First-principles data

HfF4(100) with one added HfF4 unit, reaction Hf* + 4 F* + 2 HCOOH(g) → HfF2(HCOO)2(g) + 2 HF(g) at the added Hf atom (originally bonded to 6 F), 1.52 nm² cell | RPBE//r²SCAN+rVV10 (remark: r2SCAN+rVV10 missed its lab check on which materials etch) | ΔE_rxn per atom removed (overall reaction) 0.66 eV